Simulation summary

Crystal & Symmetry & Case & Theory & Remark & Result & experimental value \\
\hline
Al1 Cu1 Ir1 Ru1 & #216 & - & N12 & without LO-TO splitting & highest Γ-point phonon frequency 309 cm^-1 & - \\
ordered Cs$_{0.5}$Rb$_{0.5}$In$_{0.5}$Ga$_{0.5}$O$_2$ & #82 & - & r2SCANh & doubtful: it includes the strain energy of another functional's geometry & energy of mixing ΔE$_{mix}$ (reference states: CsRbGa$_2$O$_4$ and CsRbIn$_2$O$_4$, both in space group I-4) 6.167 meV per atom & - \\
ordered Ba$_{0.75}$Sr$_{0.25}$O & #65 & - & r2SCAN+D3(BJ) & - & heat of formation -2.9 eV/atom & - \\
RbCsSc2Se4 & P-6m2 & on the lattice of RbCsSc2S4 & HSE06 & - & calculated band gap 2.0 eV & - \\
Br2 Cl3 I1 Rb2 S1 & #42 & - & PBEsol & - & atomic volume 30 Å^3/atom & - \\
In1 Si1 Te4 Tl1 Zn1 & #23 & +0.5% [100] uniaxial strain & HISS & without LO-TO splitting & highest Γ-point phonon frequency 371 cm^-1 & - \\
Br1 I2 Sc1 & #11 & - & r²SCAN & - & heat of formation -1.7 eV/atom & - \\
F2 Ni2 O1 Se2 Sr2 & #139 & at 12 GPa & r2SCAN-L & - & DOS near E$_F$ (about ±0.2 eV) 0.515 states/eV per atom & - \\
PbTa2O6 & P4/mmm & - & PBEsol & - & calculated E$_g$^dir 2.685 eV & - \\
zinc-blende GaSb & F-43m & - & PBEsol & - & isotropic aggregate V$_P$ 4.069 km s⁻¹; transverse wave speed c$_T$ in a polycrystalline solid 2.342 km s⁻¹; Debye temperature (elastic) 253.3 K & longitudinal speed of sound 4.3 km/s, transverse speed of sound 2.52 km/s, Debye temperature 274 K (zincblende, 200 K, calorimetric) \\
ordered Na$_{0.5}$Li$_{0.5}$AgSrS$_2$ & #8 & - & BEEF-vdW & - & hole effective mass (harmonic mean over directions) 0.647 m₀; energy of mixing ΔE$_{mix}$ (reference states: NaLi$_3$Sr$_2$S$_4$ and NaAg$_3$Sr$_2$S$_4$, both in space group Cm) -3.643 meV per atom & - \\
Li1 S2 Tl1 & #115 & - & PBEsol+D3(BJ) & - & calculated E$_g$^dir 0.931 eV & - \\